Within PBEsol ΔSCF on r2SCAN+rVV10 geometries, an S atom (bonded to H and C, and to Cu of the surface) of intact adsorbed BuSH on bare Cu(111) surface (areal coverage of 1.14 per square nanometer) (remark: its lab check passed, but had no case like this) is found to have a S 2p3/2 core-level binding energy (CLBE, Fermi-level reference, aligned to one measured peak) of 163.56 eV. An S atom (in CH3S; bonded to C, and to 3 Ru of the surface) of reacted MeSH (split into CH3S (on Ru) and H (on Ru)) on bare Ru(0001) surface (areal coverage of 0.99 per square nanometer) was studied in PBEsol ΔSCF on r2SCAN+rVV10 geometries (remark: its lab check passed, but had no case like this; other products may be lower), where its S 2p3/2 core-level binding energy (CLBE, Fermi-level reference, aligned to one measured peak) equals 163.00 eV. Within RPBE ΔSCF on r2SCAN+rVV10 geometries, an S atom (bonded to 3 W of the surface) of reacted thiophene (split into C4H4 (on W) and S (on W)) on bare W(110) surface (areal coverage of 0.88 per square nanometer) (remark: its lab check passed, but had no case like this; other products may be lower) is found to have a S 2p3/2 core-level binding energy (CLBE, Fermi-level reference, aligned to one measured peak) of 161.71 eV. Within r2SCAN ΔSCF on r2SCAN+rVV10 geometries, an S atom (bonded to H and C, and to Ti of the surface) of intact adsorbed EtSH on bare TiN(100) surface (areal coverage of 0.86 per square nanometer) (remark: its lab check passed, but had no case like this) is found to have a S 2p3/2 core-level binding energy (CLBE, Fermi-level reference, aligned to one measured peak) of 164.35 eV. Within HSE06 ΔSCF on r2SCAN+rVV10 geometries, an S atom (bonded to H and C, and to Hf of the surface) of intact adsorbed MeSH on amorphous HfO2 surface at a coverage of 6.7 OH per nm² (areal coverage of 0.84 per square nanometer) (remark: its lab check passed, but had no case like this; one small patch, and a learned potential made the glass) is found to have a binding energy Eb of the sulfur 2p3/2 level with respect to the vacuum level of the surface without adsorbates (calibrated to one measured line) of 168.53 eV. Within RPBE ΔSCF on r2SCAN+rVV10 geometries, an S atom (bonded to 2 H, and to Mo of the surface) of intact adsorbed H2S on Mo(110), with half a layer of O in threefold hollows (2×1) (coverage 0.89 per nm²) (remark: at best metastable, as a reacted form is lower) is found to have a S 2p3/2 core-level binding energy (CLBE, Fermi-level reference, aligned to one measured peak) of 164.10 eV.